According to r2SCAN + harmonic transition-state theory, Si dangling bond with two Si and one O back bonds near the Si(001)/SiO2 interface (1.2 Å into the Si from interface 1, total charge +1, reaction: Si-H + H in a bond of the channel → bare Si + H2) (remark: one path at one site in one model; only H's modes are counted; no tunnelling; the same calculation in HSE06 missed its lab check) has a kinetic isotope effect on the reverse rate, hydrogen over deuterium (at 125 °C) of 2.2 and a kinetic isotope effect on the reverse rate, hydrogen over deuterium (at 400 °C) of 2.1.
At the r2SCAN + harmonic transition-state theory level, an O monovacancy near the interface of Al2O3-capped, In-terminated InP(001) (0.1 Å into the amorphous Al2O3 from interface 1, the upper cation-terminated (001) face of InP against Al2O3, total charge +2, reaction: H in the O vacancy + H on a nearby anion → the vacancy + H2) (remark: one path at one site in one model; only H's modes are counted; no tunnelling; not checked against measurements) shows a kinetic isotope effect on the reverse rate, hydrogen over deuterium (at 125 °C) of 2.1 and a kinetic isotope effect on the reverse rate, hydrogen over deuterium (at 400 °C) of 2.0.